Simulation summary

Interstitial H (charge 0; with a neutral H atom or a hole on O) in amorphous mixed oxide of indium, gallium and zinc in the atomic proportions 1:3:2 was studied in HSE06 on r2SCAN geometries (remark: not checked against measurements; a learned potential made the glass; such forms are almost never the stable ones; most sites ionize in HSE06), where its SD of the complete ESR hyperfine pattern from In, Ga and H (9-site average) equals 21.7 mT, its total In, Ga and H hyperfine broadening of the ESR signal (1σ), lowest of 9 sites equals 11.6 mT, its largest overall EPR linewidth (standard deviation) from In, Ga and H hyperfine interactions across 9 sites equals 41.0 mT and its 1σ variation in the total rms hyperfine broadening of the ESR spectrum by In, Ga and H nuclei over 9 sites equals 8.8 mT.

Within r2SCAN meta-GGA, an O vacancy (charge +1; the missing O was bonded to 2 Ga and 1 Zn; nearest metals Ga at 1.7 Å, Ga at 1.7 Å, Zn at 2.2 Å, Zn at 2.7 Å and Zn at 3.6 Å) in amorphous gallium zinc oxide with an atomic Ga:Zn ratio of 1:2 (remark: not checked against measurements; a learned potential made the glass; this form is never the stable one in HSE06) is found to have a root-mean-square width of the entire electron spin resonance spectrum arising from indium, gallium and hydrogen hyperfine interactions of 35.6 mT, a standard deviation of the complete electron paramagnetic resonance line shape from hyperfine coupling to all indium, gallium and hydrogen nuclei but the single largest contributor of 14.0 mT and a spin PR (fraction of the ~160-atom supercell) of 0.070.

Within LAK on r2SCAN geometries, interstitial H (charge 0; as H on metal; nearest metals Ga at 2.1 Å, Ga at 2.5 Å, In at 2.5 Å, Ga at 2.6 Å and Ga at 3.1 Å) in amorphous In-Ga oxide (In:Ga = 1:2) (remark: not checked against measurements; a learned potential made the glass; this form is never the stable one in HSE06) is found to have a root-mean-square width of the entire electron spin resonance spectrum arising from indium, gallium and hydrogen hyperfine interactions of 25.5 mT, a standard deviation of the complete electron paramagnetic resonance line shape from hyperfine coupling to all indium, gallium and hydrogen nuclei but the single largest contributor of 12.0 mT and a spin PR (fraction of the ~180-atom supercell) of 0.021.

Within HSE06 on r2SCAN geometries, an O vacancy (charge +1; the missing O was bonded to 1 In, 1 Ga and 1 Zn; nearest metals In at 2.0 Å, Ga at 2.1 Å, Zn at 2.2 Å, Ga at 3.3 Å and Ga at 3.7 Å) in amorphous mixed oxide of indium, gallium and zinc in the atomic proportions 1:4:1 (remark: not checked against measurements; a learned potential made the glass; this form is never the stable one in HSE06) is found to have a root-mean-square width of the entire electron spin resonance spectrum arising from indium, gallium and hydrogen hyperfine interactions of 458.8 mT, a standard deviation of the complete electron paramagnetic resonance line shape from hyperfine coupling to all indium, gallium and hydrogen nuclei but the single largest contributor of 7.0 mT and a spin PR (fraction of the ~170-atom supercell) of 0.030.

Within r2SCAN meta-GGA, an O vacancy (charge +1; the missing O was bonded to 1 In and 2 Ga; nearest metals Ga at 1.7 Å, In at 2.1 Å, Ga at 2.1 Å, Ga at 3.2 Å and In at 3.2 Å) in amorphous In-Ga oxide (In:Ga = 3:1) (remark: not checked against measurements; a learned potential made the glass; this form is never the stable one in HSE06) is found to have a root-mean-square width of the entire electron spin resonance spectrum arising from indium, gallium and hydrogen hyperfine interactions of 76.2 mT, a standard deviation of the complete electron paramagnetic resonance line shape from hyperfine coupling to all indium, gallium and hydrogen nuclei but the single largest contributor of 50.2 mT and a spin PR (fraction of the ~180-atom supercell) of 0.048.

Within HSE06 on r2SCAN geometries, an O vacancy (charge +1; the missing O was bonded to 3 Ga; nearest metals Ga at 1.8 Å, Ga at 1.8 Å, Ga at 2.0 Å, Ga at 3.3 Å and Ga at 3.5 Å) in amorphous indium gallium oxide with an atomic In:Ga ratio of 1:5 (remark: not checked against measurements; a learned potential made the glass; this form is never the stable one in HSE06) is found to have a root-mean-square width of the entire electron spin resonance spectrum arising from indium, gallium and hydrogen hyperfine interactions of 89.3 mT, a standard deviation of the complete electron paramagnetic resonance line shape from hyperfine coupling to all indium, gallium and hydrogen nuclei but the single largest contributor of 10.6 mT and a spin PR (fraction of the ~180-atom supercell) of 0.030.

An O vacancy holding two H (charge +1; as one H on metal and a hydroxyl; the missing O was bonded to 3 Ga; nearest metals Ga at 1.8 Å, Ga at 1.9 Å, Ga at 2.3 Å, Zn at 2.8 Å and Ga at 3.0 Å) in amorphous Ga-Zn oxide (Ga:Zn = 5:1) was studied in r2SCAN meta-GGA (remark: not checked against measurements; a learned potential made the glass; this form is never the stable one in HSE06), where its root-mean-square width of the entire electron spin resonance spectrum arising from indium, gallium and hydrogen hyperfine interactions equals 115.2 mT, its standard deviation of the complete electron paramagnetic resonance line shape from hyperfine coupling to all indium, gallium and hydrogen nuclei but the single largest contributor equals 5.7 mT and its spin PR (fraction of the ~170-atom supercell) equals 0.027.

Within LAK on r2SCAN geometries, an O vacancy holding one H (charge 0; with one electron trapped on metals) in amorphous indium gallium oxide with an atomic In:Ga ratio of 1:1 (remark: not checked against measurements; a learned potential made the glass; such forms are almost never the stable ones; some sites may ionize in a larger cell) is found to have a SD of the complete ESR hyperfine pattern from In, Ga and H (5-site average) of 518.5 mT, a total In, Ga and H hyperfine broadening of the ESR signal (1σ), lowest of 5 sites of 97.8 mT, a largest overall EPR linewidth (standard deviation) from In, Ga and H hyperfine interactions across 5 sites of 824.3 mT and a 1σ variation in the total rms hyperfine broadening of the ESR spectrum by In, Ga and H nuclei over 5 sites of 305.7 mT.

Interstitial H (charge 0; as H on metal; nearest metals Zn at 1.7 Å, Zn at 1.8 Å, Zn at 2.9 Å, Zn at 3.2 Å and Zn at 3.2 Å) in amorphous indium zinc oxide with an atomic In:Zn ratio of 1:5 was studied in HSE06 on r2SCAN geometries (remark: not checked against measurements; a learned potential made the glass; this form is never the stable one in HSE06), where its root-mean-square width of the entire electron spin resonance spectrum arising from indium, gallium and hydrogen hyperfine interactions equals 14.2 mT, its standard deviation of the complete electron paramagnetic resonance line shape from hyperfine coupling to all indium, gallium and hydrogen nuclei but the single largest contributor equals 6.1 mT and its spin PR (fraction of the ~150-atom supercell) equals 0.048.

Within LAK on r2SCAN geometries, an O vacancy holding one H (charge 0; as H on metal; the missing O was bonded to 2 Ga and 2 Zn; nearest metals Ga at 1.9 Å, Zn at 2.1 Å, Ga at 2.1 Å, Zn at 3.2 Å and Ga at 3.2 Å) in amorphous gallium zinc oxide with an atomic Ga:Zn ratio of 2:1 (remark: not checked against measurements; a learned potential made the glass; this form is never the stable one in HSE06) is found to have a root-mean-square width of the entire electron spin resonance spectrum arising from indium, gallium and hydrogen hyperfine interactions of 95.6 mT, a standard deviation of the complete electron paramagnetic resonance line shape from hyperfine coupling to all indium, gallium and hydrogen nuclei but the single largest contributor of 3.1 mT and a spin PR (fraction of the ~170-atom supercell) of 0.035.

Within LAK on r2SCAN geometries, an O vacancy holding one H (charge 0; as H on metal; the missing O was bonded to 3 In; nearest metals In at 2.0 Å, In at 2.2 Å, In at 2.4 Å, Zn at 3.4 Å and Zn at 3.5 Å) in amorphous In-Ga-Zn oxide (In:Ga:Zn = 3:1:2) (remark: not checked against measurements; a learned potential made the glass; it may ionize in a larger cell; this form is never the stable one in HSE06) is found to have a root-mean-square width of the entire electron spin resonance spectrum arising from indium, gallium and hydrogen hyperfine interactions of 768.5 mT, a standard deviation of the complete electron paramagnetic resonance line shape from hyperfine coupling to all indium, gallium and hydrogen nuclei but the single largest contributor of 83.7 mT and a spin PR (fraction of the ~170-atom supercell) of 0.028.

Interstitial H (charge 0; as H on metal; nearest metals Zn at 1.7 Å, In at 1.9 Å, In at 3.4 Å, In at 3.5 Å and Zn at 3.6 Å) in amorphous mixed oxide of indium, gallium and zinc in the atomic proportions 3:1:1 was studied in LAK on r2SCAN geometries (remark: not checked against measurements; a learned potential made the glass; the structure isn't a minimum in HSE06; this form is never the stable one in HSE06), where its root-mean-square width of the entire electron spin resonance spectrum arising from indium, gallium and hydrogen hyperfine interactions equals 14.5 mT, its standard deviation of the complete electron paramagnetic resonance line shape from hyperfine coupling to all indium, gallium and hydrogen nuclei but the single largest contributor equals 12.9 mT and its spin PR (fraction of the ~170-atom supercell) equals 0.055.

Within HSE06 on r2SCAN geometries, interstitial H (charge 0; as H on metal; nearest metals Zn at 1.7 Å, In at 2.2 Å, Zn at 2.3 Å, Zn at 2.7 Å and In at 3.2 Å) in amorphous indium zinc oxide with an atomic In:Zn ratio of 1:2 (remark: not checked against measurements; a learned potential made the glass; the structure isn't a minimum in HSE06; this form is never the stable one in HSE06) is found to have a root-mean-square width of the entire electron spin resonance spectrum arising from indium, gallium and hydrogen hyperfine interactions of 25.9 mT, a standard deviation of the complete electron paramagnetic resonance line shape from hyperfine coupling to all indium, gallium and hydrogen nuclei but the single largest contributor of 17.3 mT and a spin PR (fraction of the ~160-atom supercell) of 0.045.

Within LAK on r2SCAN geometries, interstitial H (charge 0; as H on metal; nearest metals Zn at 1.7 Å, Zn at 1.7 Å, In at 3.0 Å, Ga at 3.3 Å and Zn at 3.7 Å) in amorphous mixed oxide of indium, gallium and zinc in the atomic proportions 5:1:6 (remark: not checked against measurements; a learned potential made the glass; the structure isn't a minimum in HSE06; this form is never the stable one in HSE06) is found to have a root-mean-square width of the entire electron spin resonance spectrum arising from indium, gallium and hydrogen hyperfine interactions of 11.2 mT, a standard deviation of the complete electron paramagnetic resonance line shape from hyperfine coupling to all indium, gallium and hydrogen nuclei but the single largest contributor of 6.1 mT and a spin PR (fraction of the ~160-atom supercell) of 0.064.

An O vacancy (charge +1; the missing O was bonded to 2 In, 1 Ga and 1 Zn; nearest metals Ga at 2.1 Å, In at 2.2 Å, In at 2.5 Å, Zn at 2.5 Å and In at 3.5 Å) in amorphous In-Ga-Zn oxide (In:Ga:Zn = 5:1:3) was studied in HSE06 on r2SCAN geometries (remark: not checked against measurements; a learned potential made the glass; the structure isn't a minimum in HSE06; it may ionize in a larger cell; this form is never the stable one in HSE06), where its root-mean-square width of the entire electron spin resonance spectrum arising from indium, gallium and hydrogen hyperfine interactions equals 96.9 mT, its standard deviation of the complete electron paramagnetic resonance line shape from hyperfine coupling to all indium, gallium and hydrogen nuclei but the single largest contributor equals 54.5 mT and its spin PR (fraction of the ~170-atom supercell) equals 0.089.

Within r2SCAN meta-GGA, interstitial H (charge 0; with a neutral H atom or a hole on O) in amorphous indium zinc oxide with an atomic In:Zn ratio of 1:1 (remark: not checked against measurements; a learned potential made the glass; such forms are almost never the stable ones; most sites ionize in HSE06) is found to have a SD of the complete ESR hyperfine pattern from In, Ga and H (10-site average) of 17.2 mT, a total In, Ga and H hyperfine broadening of the ESR signal (1σ), lowest of 10 sites of 12.9 mT, a largest overall EPR linewidth (standard deviation) from In, Ga and H hyperfine interactions across 10 sites of 25.8 mT and a 1σ variation in the total rms hyperfine broadening of the ESR spectrum by In, Ga and H nuclei over 10 sites of 4.2 mT.